Simulation summary

Within r2SCAN, Cu2GeSTe2 in Imm2, No. 44 is found to have a calculated band gap of 0.00 eV.
Within PBEsol, the (10-10) surface of MgYZn in P-62m, No. 189 (12.9 Å slab) is found to have a density of states within about 0.2 eV of the Fermi level of 0.971 states/eV per atom.
TiNb2WCo2 in I4mm, No. 107 was studied in HSE06 (remark: doubtful: it includes the strain energy of another functional's geometry), where its formation energy equals 0.15 eV per atom.
Within r2SCAN, the (100) surface of ScPtAg in P4/nmm, No. 129 (8.7 Å slab) (remark: doubtful) is found to have a density of states within about 0.2 eV of the Fermi level of 0.495 states/eV per atom.
The (001) surface of SrCuSn2 in Cmcm, No. 63 (9.0 Å slab) was studied in HSEsol (remark: doubtful: it includes the strain energy of another functional's geometry), where its surface energy equals 0.79 J/m².
The (110) surface of Zr4PtCu in P4/mmm (9.3 Å film) was studied in r2SCAN+SOC, where its calculated band gap equals 0.00 eV.
Within r2SCAN, Hf incorporated on the Ti sublattice (14-fold site) in Ti4Ru5Al in P4/mmm, No. 123 (5% Hf-doped) is found to have a lattice constant a of 3.064 Å, a lattice constant c of 15.24 Å, a mean distance from the doped site to its 14 nearest neighbours of 2.857 Å and a change in volume per atom of 0.718 %.
The (110) surface of FeCo5Ga4 in P4/mmm (6.0 Å film) was studied in PBEsol, where its work function equals 4.93 eV.